First-principles data

## Pb3Th5 (space group P6_3/mcm, #193), Y_Th (8-fold site), substitution level 1/20
DFT-r2SCAN results
electronic density of states near the Fermi level (within about 0.4 eV): 0.797 states/eV per atom

## SrBiO3 (space group R3), neutral Li interstitial, 30-atom cell
TM results
total spin moment ms of the cell: 1 μB
largest on-site spin moment: 0.165 μB

## Ni14MnV (space group P4/mmm, #123)
v2-sregTM results
remark: doubtful
electronic density of states near the Fermi level (within about 0.4 eV): 1.193 states/eV per atom
spin polarization ratio near the Fermi energy: -37.93 %
largest on-site spin moment: 3.140 μB

## Sc3Te (space group Cmcm, #63)
HISS+SOC results
volume per atom: 23.7 A^3/atom

## Zn2CdS3 (space group Imm2, #44), (100) surface, film 7.7 angstroms in thickness
DFT-r2SCAN results
IP: 6.29 eV

## Ni3Co2RuTa2 (space group Amm2, #38)
DFT-r2SCAN results
mean Ni–neighbor distance (12 nearest neighbors): 2.601 Å

## TaMo3Se6Te2 (space group P1), neutral Se vacancy (site 5 of 6), 24-atom cell
HSE12s results
electronic density of states near the Fermi level (within about 0.4 eV): 0.088 states/eV per atom

## RbInAs (space group C2/m), Si substituting for In, 1 in 12
DFT-PBEsol results
remark: doubtful
energy of substitution: 0.94 eV

## ZnSc3N (space group R-3c, #167), (10-10) surface, film 7.1 angstroms in thickness
r²SCAN+D3(BJ) results
remark: doubtful: it includes the strain energy of another functional's geometry
E_surf: 2.12 J/m2

## RuWTa4 (space group P4/mmm, #123)
DFT-r2SCAN results
theoretical E_gap: 0.00 eV

## Al5In6GeP10Sb2 (space group Cm, #8), long dopant–dopant distance
DFT-r2SCAN results
minimum distance between the two germanium atoms: 7.539 Å

## AlSi2O6 (space group C222, #21), Al_Si^{×}, 36-atom supercell, elemental reference states
DFT-r2SCAN results
defect formation enthalpy ΔHf: 2.94 eV

## TaMnPt2 (space group I4/mmm)
DFT-PBEsol results
electronic density of states near the Fermi level (within about 0.4 eV): 0.611 states/eV per atom
spin polarization ratio near the Fermi energy: -19.13 %
largest on-site spin moment: 2.838 μB

## Ni2Fe2Mn (space group R-3m, #166), Ga_Fe, substitution level 1/14
r²SCAN+rVV10 results
remark: doubtful: it includes the strain energy of another functional's geometry
energy of substitution: -0.62 eV

## Pd5V4 (space group I4/mmm, #139), (001) surface, film 3.7 angstroms in thickness
r²SCAN+SOC results
electronic density of states near the Fermi level (within about 0.2 eV): 1.109 states/eV per atom

## Pt4La2MgCa3 (space group C222, #21)
vdW-DF-C09 results
remark: doubtful: it includes the strain energy of another functional's geometry
formation energy per atom: -0.74 eV per atom

## RbFrO4 (space group C2/m, #12), (010) surface, film 6.4 angstroms in thickness
MS0 results
electron work function: 3.88 eV

## La2TiMn3B4 (space group C222)
DFT-PBEsol results
electronic density of states near the Fermi level (within about 0.4 eV): 0.718 states/eV per atom
spin polarization ratio near the Fermi energy: 1.56 %
largest on-site spin moment: 1.062 μB

## Ni4AuZr (space group F-43m, #216)
EAM (force field) results
arithmetic mean of the Voigt and Reuss shear moduli: 58.15 GPa
polycrystalline Young's modulus (Hill): 156.3 GPa
elastic constant C11: 227.0 GPa
elastic constant C12: 136.9 GPa
elastic constant C44: 68.97 GPa
largest normal-mode wavenumber at the simulation cell's Brillouin-zone center: 380.1 1/cm

## chalcopyrite CuAlS2 (space group I-42d), O substituting for S, 1 in 16
DFT-PBEsol results
energy of substitution: -1.84 eV

## Ca4LaY3Ir4Zn4 (space group C2)
DFT-PBEsol results
formation energy per atom: -0.45 eV per atom

## Zn2Pt3 (space group R-3m, #166)
DFT-PBEsol results
formation energy per atom: -0.37 eV per atom

## In2SbBi (space group P-4m2), neutral Sb-on-In antisite, 32-atom cell
DFT-r2SCAN results
average outward displacement of the defect's nearest neighbors: 0.111 Å
maximum atomic displacement in the host lattice: 0.131 Å

## PdY5Te4, thin (110)-oriented layer, roughly 13 angstroms thick, using the ordered phase's crystallographic axes, outermost tellurium atoms replaced by selenium
DFT-HSE06 results
electron work function: 3.00 eV

## AuSe6Br2 (space group P-1, #2), Au_i^{×}, 27 atoms/cell
r²SCAN+D3(BJ) results
maximum atomic displacement in the host lattice: 0.488 Å

## SnZn2Au3Sc3 (space group Amm2, #38)
DFT-r2SCAN results
electronic density of states near the Fermi level (within about 0.4 eV): 0.428 states/eV per atom

## Al11Co (space group P-3m1, #164), V_Al^{×} (site 4 of 6), cobalt-rich, 48 atoms/cell
DFT-HSE06 results
remark: doubtful: it includes the strain energy of another functional's geometry
defect formation enthalpy ΔHf: 0.51 eV

## AlGa2InIrCa (space group Pmma, #51), Sr_Ca, substitution level 1/4
DFT-PBEsol results
electronic density of states near the Fermi level (within about 0.4 eV): 0.273 states/eV per atom

## Co5Rh2Ru3 (space group P3m1, #156), Fe_Ru (site 3 of 3), dopant: Fe, 11.1%
DFT-r2SCAN results
unit-cell edge length a: 2.620 Å
c-axis lattice parameter: 20.70 Å
avg. dopant–NN distance (12 neighbors): 2.606 Å
relative change in volume per atom: -0.367 %

## YB2C2 (space group I4/mcm, #140), (101) surface, film 8.5 angstroms in thickness
DFT-HSE06 results
electron work function: 3.05 eV

## Co4Ir3 (space group R3m, #160)
BEEF-vdW results
total magnetic moment per atom: 0.97 μB/atom

## Co2LaAsN (space group Cmcm, #63), (100) surface, film 3.7 angstroms in thickness
DFT-PBEsol results
electron work function: 3.45 eV